Calculated properties

formula	space group	case	method	remark	highest-frequency Γ mode without LO–TO splitting [cm⁻¹]
Y2LaNC2	P-3m1	(0001) in-plane biaxial strain of +2%, no out-of-plane cell relaxation	PET-OMAD-S (machine-learned potential)	without LO-TO splitting	505